First-principles data

## clean W(110) vs. a-Si3N4, σ(NH2) = 4.3 nm⁻², σ(NH) = 4.3 nm⁻², initial uptake of trichloro(cyclopentadienyl)hafnium after the inhibitor acetic acid (100 Pa; a full layer wherever it stays), partial pressure of the precursor: 10 Pa
transition-state theory on optB88-vdW//r²SCAN+rVV10 (no better than guessing on published processes) results
remark: r2SCAN+rVV10 missed its lab check on sticking probabilities; first steps on ideal surfaces, not a film's selectivity; one patch of a glass that a learned potential made; the limits are for a further step that takes 1 s or no time; the slab has a lower form; this approach missed its lab check on selectivity; uptake on Si3N4 may be too low; uptake on W(110) is rough
lower limit of log10 r_uptake(W(110)) − log10 r_uptake(Si3N4) at 150 °C: -21.5
lower limit of log10 r_uptake(W(110)) − log10 r_uptake(Si3N4) at 250 °C: -19.5
lower limit of log10 r_uptake(W(110)) − log10 r_uptake(Si3N4) at 350 °C: -18.1
upper limit of log10(R_W(110)/R_Si3N4) for uptake at 150 °C: -14.3
upper limit of log10(R_W(110)/R_Si3N4) for uptake at 250 °C: -11.2
upper limit of log10(R_W(110)/R_Si3N4) for uptake at 350 °C: -9.1

## Si(100)-(2×1), with one OH and one H on each dimer, and every OH on the same side of the row, etch step (*Si)2(*SiH)Si(OH) + HF(g) → (*Si)2SiF(OH) + *SiH2 (HF breaking the Si-Si dimer bond), 1.18 nm² cell
rev-vdW-DF2//r²SCAN+rVV10 results
remark: not checked against measurements
reactant adsorption energy before reaction (negative means binding): -0.70 eV
E(product) − E(separated reactants): -1.35 eV

## HfH⁻ formation by electron attachment to gas-phase HfHCl with loss of a neutral chlorine atom
ωB97M-V//ωB97X-D3(BJ) results
remark: not checked against measurements; spin-contaminated
E_th (thermochemical, 0 K): 4.98 eV

## fluorine-functionalized amorphous Al2O3 at a coverage of 7.2 F/nm², reaction HfCl4 → HfCl3* + Cl*, A = 1.11 nm² per cell
r²SCAN+rVV10 results
remark: not checked against measurements; one patch of a glass that a learned potential made; the slab has a lower form
energy of the adsorbed products relative to the separated reactants: -1.92 eV

## OH-terminated amorphous InGaZnO4 (6.9 OH nm⁻²), reaction [C4H9S]* + HfCl4 → Cl* + [C4H9S]HfCl3 at a full inhibitor layer of butanethiol (bound by BuSH + OH* → C4H9S* + H2O; 5.2 per nm²), 1.16 nm² surface unit cell, gas-phase pressure of 10 Pa
transition-state theory on rev-vdW-DF2//r²SCAN+rVV10 results
remark: not checked against measurements; in the adsorbed product the ligand only bridges to the surface; one patch of a glass that a learned potential made; the separated products may be too high; the slab has a lower form; with estimated vibrations
Arrhenius activation energy for desorption of the gaseous product at 250 °C: 1.12 eV
log10 k_des (k_des in s⁻¹) for the gaseous product at 250 °C: 10.7

## adsorbate-free m-HfO2(-111), ligand transfer O* + TiF4 → O-TiF3* + F*, which hands F to a top Hf atom (originally bonded to 6 O), surface area of 1.31 nm² per cell
r²SCAN+rVV10 results
bond distance of the new F–Hf bond in the final state: 1.93 Å
bond distance of the new Ti–O bond in the final state: 1.76 Å

## wz-AlN with a cation-site Gd concentration of 16.7%, (0001) epitaxial film, +1% biaxial strain, alloy modeled by one Al40Gd8N48 SQS
r²SCAN+rVV10 results
remark: not checked against measurements
longitudinal sound velocity v_33^D: 8.41 km/s

## OH/H-terminated Si0.5Ge0.5(100) (OH on Si and H on Ge of each dimer, alternating sides along the row), O atom (in O2; bonded to O, and to Si of the surface; one of 2 alike) of reacted O2 (inserted into a surface Si-Si bond), coverage = 0.82/nm2
r²SCAN on r²SCAN+rVV10 geometries results
remark: one random arrangement of the alloy; other products may be lower; less sure, as electrons probably drifted into a level that the hole pulls down
net Bader charge of the core-ionized oxygen atom, core-hole charge included: -0.56 e
adsorbate Bader electron gain in the core-hole state (overstates charge transfer): 0.64

## amorphous In-Zn-O with In:Zn = 2:1, In atom (neighbours O at 2.07, 2.11, 2.13, 2.21, 2.24 and 2.35 Å; nearest metal Zn at 3.06 Å; 2.6 Å from the defect) at interstitial H (charge +1; as a hydroxyl; nearest metals Zn at 2.3 Å, In at 2.6 Å, In at 2.6 Å, Zn at 2.6 Å and In at 2.9 Å)
LAK ΔSCF on r²SCAN geometries results
remark: not checked against measurements; a learned potential made the glass; without the cell's charged background, about 0.2 eV higher per unit of positive charge
In 3d core-level shift (CLS) from the mean In binding energy in the pristine film: -0.23 eV

## Ru(0001) (clean surface), C atom (in C6H14NSi; bonded to H, N and 2 C; one of 2 alike) of reacted SiH3(NiPr2) (split into C6H14NSi (on Ru) and 3 × H (on Ru)), coverage = 0.99/nm2
r²SCAN on r²SCAN+rVV10 geometries results
remark: other products may be lower
Bader charge on C in the ground state: 0.40 e

## 6-atom Cu nanocluster on ML h-BN, most stable structure located, not reacted with the substrate
DFT (PBEsol) results
remark: the same calculation in r2SCAN+rVV10 missed its lab check
island binding energy per atom with respect to well-separated adatoms (> 0 if bound): 1.82 eV
detachment energy of one atom to an isolated adatom: 2.64 eV
energy per atom relative to the bulk metal: 1.78 eV
per-atom atomisation energy of the adsorbed cluster into gas-phase atoms, leaving the clean slab: 2.29 eV
energy to split into supported clusters of 4 and 2 atoms: 2.20 eV
energy to split into supported clusters of 3 and 3 atoms: 3.29 eV

## wurtzite aluminum nitride (space group #186), vacancy-mediated O diffusion on the N sublattice, path: the lowest for long-range travel within one plane, charge +2
DD-r²SCAN results
remark: the pair may not be bound; a rival form or path lies close; not checked against measurements
minimum eigenvalue of ΔP_ij = P_ij(saddle) − ⟨P_ij(ground state)⟩, averaged over orientations, P being the elastic dipole tensor (positive for expansion): -4.3 eV
intermediate principal value of the saddle-point elastic dipole tensor relative to the orientation-averaged ground state (positive = expansive): 1.3 eV
maximum eigenvalue of the elastic dipole difference P_saddle − ⟨P_gs⟩, with ⟨ ⟩ the average over orientations (positive = expansive): 12.1 eV

## gaseous SeH(NHMe)
PBE0-D3(BJ) results
permanent dipole moment: 1.67 D
HOMO energy, E_HOMO: -6.70 eV
calculated E_LUMO − E_HOMO: 6.16 eV
E_ZPVE: 163.4 kJ/mol
S°(298 K): 298 J/(mol K)
harmonic frequency of the mode with the highest IR intensity: 2300 cm-1

## PbCdCa (space group #189), structure optimized with r2SCAN
r²SCAN + SOC + Boltzmann transport with a constant mean free path results
remark: the same calculation in r2SCAN missed its lab check
1/(e·abs(mean R_H)) at 295 K: 0.338 ×10²² cm⁻³
Hall mobility per nanometre of carrier mean free path (T = 295 K): 3.30 cm2/V·s

## gas-phase reaction Hf(CH3)2Cp2 + HOSiH2OSiH2OH → Hf(OSiH2OSiH2OH)(CH3)2Cp + CpH, second reactant: a molecular model of a pair of neighbouring silanols; surface modeled: silica
ωB97M-V//ωB97X-D3(BJ) results
remark: not checked against measurements; the new group bends back onto the metal, which a surface may not allow
enthalpy of reaction at 298 K: -21.1 kJ/mol
Gibbs free energy change for the reaction at 100 °C and 1 bar: -18.1 kJ/mol
Gibbs free energy change for the reaction at 200 °C and 1 bar: -17.1 kJ/mol
Gibbs free energy change for the reaction at 300 °C and 1 bar: -15.9 kJ/mol
Gibbs free energy change for the reaction at 400 °C and 1 bar: -14.7 kJ/mol

## gaseous CF3C≡CF⁺, doublet, cation of: tetrafluoropropyne
ωB97X-D3(BJ) results
minimum Hirshfeld charge on a single F atom: 0.00 e
highest q_Hirshfeld among the F atoms: 0.19 e
minimum Hirshfeld charge on a single C atom: 0.16 e
highest q_Hirshfeld among the C atoms: 0.36 e
least positive Hirshfeld spin population of any fluorine atom: 0.00
highest F Hirshfeld spin population: 0.11